Computed values

| Crystal | Space group | Case | Functional | Remark | Result |
|---|---|---|---|---|---|
| zircon (ZrSiO4) | - | As interstitial defect (As_{i}) | HSE06 | the guest may have taken a host atom's site | d_min(As–O), q = +3 1.75 angstrom |
| cubic yttrium(III) oxide | Ia-3 | As incorporated on the Y sublattice (As_{Y}), on the 8a site with 6 O neighbours at a mean 2.28 Å | r2SCAN | this charge state isn't settled | d_min(As–O), q = -4 2.18 angstrom; off-center distance of the As dopant, charge state -4 1.26 angstrom |